With PBEsol, we obtain for BInN4Sc2 [Cm, #8] a unit-cell parameter a of 11.40 angstrom, a lattice parameter b of 3.434 angstrom, a cell length c of 5.737 angstrom, a density ρ of 4.570 g cm⁻³, a mean nearest-neighbour distance of 1.832 angstrom and a conventional unit cell angle β of 118.5 deg.